Computed values

- Si(100)-(2×1), with one OH and one H on each dimer, and every OH on the same side of the row, band of the symmetric Hf-Cl stretch of Cl bonded to Hf (mixed with the motion of the slab's own bonds; one mode per cell) at the reacting site after the step O-H* + O-HfCl3* → (O)2HfCl2* + HCl (earlier: HfCl4 binds at O-H and loses Cl as HCl), 1.2 nm² cell: r2SCAN+rVV10 (remark: not checked against measurements; the product may have lower forms; less sure, as it couples to atoms that were held) out-of-plane IR intensity per cell 18 km/mol
- β-Si3N4(0001) with 6.0 NH2/nm² and 6.0 NH/nm², band of the less bonded N-H stretch of hydrogen-bonded NH2 bonded to Hf and Si (one mode per cell) at the reacting site after the step N-H* + HfCl4 → N-HfCl3* + HCl, 1.5 nm² supercell: DFT-PBEsol (remark: not checked against measurements; the product may have lower forms) out-of-plane IR intensity per cell 0.0 km/mol
- bare Mo(110) surface, band of the rock of CH3 bonded to Ga (the higher in wavenumber of 2 such; one mode per cell) at the reacting site after the step GaMe3 → GaMe2* + Me*, 1.1 nm² supercell: rev-vdW-DF2 (remark: not checked against measurements; the product may have lower forms) out-of-plane IR intensity per cell 14 km/mol
- a-SiO2 (4.1 OH/nm²), band of the Si-O stretch of OH bonded to Si (mixed with the bend of OH bonded to Si; motion of the slab's own bonds; the 2nd highest in wavenumber of 3 such; one mode per cell) at the reacting site after the step O-H* + SiMe3Cl → O-SiMe3* + HCl, 1.5 nm² supercell: DFT-PBEsol (remark: not checked against measurements; one small patch, and a learned potential made the glass; the product may have lower forms; rough, from few k-points) total in-plane IR intensity per cell (both components added) 58 km/mol
- hydroxylated (0001) face of wurtzite-phase ZnO with bridging OH at an areal density of 5.6 nm⁻², band of the O-H stretch of weakly hydrogen-bonded OH bonded to three Zn (one mode per cell) at the reacting site after the step O-H* + MoO2Cl2 → O-MoO2Cl* + HCl, 1.1 nm² supercell: DFT-PBEsol (remark: not checked against measurements; the slab has an unscreened polarization field; the product may have lower forms; rough, from few k-points) total in-plane IR intensity per cell (both components added) 32 km/mol
- amorphous Al2O3 with 7.2 OH per nm², band of the bend of OH bonded to two Al (the 3rd highest in wavenumber of 3 such; one mode per cell) at the reacting site before the step O-H* + HfCl4 → O-HfCl3* + HCl, 1.1 nm² cell: r2SCAN+rVV10 (remark: not checked against measurements; one small patch, and a learned potential made the glass; other bonds also changed, which the equation doesn't show; less sure, as it couples to atoms that were held) out-of-plane IR intensity per cell 0.9 km/mol
- a-InGaZnO4 (6.9 OH/nm²), band of the symmetric Si-C stretch of CH3 bonded to Si (one mode per cell) at the reacting site after the step O-H* + SiMe3(NMe2) → O-SiMe3* + HNMe2, 1.2 nm² supercell: DFT-PBEsol (remark: not checked against measurements; one small patch, and a learned potential made the glass; the product may have lower forms) out-of-plane IR intensity per cell 0.6 km/mol
- aminated monoclinic HfO2(001), with 3.8 bridging NH2 and 3.8 bridging OH per nm², band of the rock of NH2 bonded to two Hf (3 modes per cell) at the reacting site before the step N-H* + HfCl4 → N-HfCl3* + HCl, 1.1 nm² cell: DFT-PBEsol (remark: not checked against measurements) out-of-plane IR intensity per cell 2.0 km/mol
- 2×1-reconstructed (100) face of germanium with each row consisting of identically oriented OH–Ge–Ge–H dimers, band of the antisymmetric C-H stretch of CH3 bonded to N (the 2nd highest in wavenumber of 3 such; one mode per cell) at the reacting site after the step O-H* + Hf(NEtMe)4 → O-Hf(NEtMe)3* + HNEtMe, 1.3 nm² supercell: r2SCAN+rVV10 (remark: not checked against measurements; the product may have lower forms) out-of-plane IR intensity per cell 0.1 km/mol
- bare Ir(111), band of the in-plane vibration of H bonded to three Ir (the 2nd highest in wavenumber of 3 such; one mode per cell) at the reacting site after the step SiH3* → SiH2* + H* (earlier: SiH4 dissociates at its bond to H), 1.0 nm² cell: r2SCAN+rVV10 (remark: not checked against measurements; one H had left the Si atom beforehand, which the equation doesn't show; the product may have lower forms) out-of-plane IR intensity per cell 0.1 km/mol
- OH-functionalized 4H-SiC(0001) with one group per top-layer Si atom, band of the O-H stretch of weakly hydrogen-bonded OH bonded to Hf and Si (one mode per cell) at the reacting site after the step O-H* + HfCl4 → O-HfCl3* + HCl, 1.0 nm² supercell: r2SCAN+rVV10 (remark: not checked against measurements; an idealized termination; the product may have lower forms) out-of-plane IR intensity per cell 2.1 km/mol
- bare Ru(0001) surface, band of the symmetric C-H stretch of CH3 bonded to three Ru (one mode per cell) at the reacting site after the step InMe3 → InMe2* + Me*, 1.0 nm² supercell: DFT-PBEsol (remark: not checked against measurements; the product may have lower forms) out-of-plane IR intensity per cell 0.0 km/mol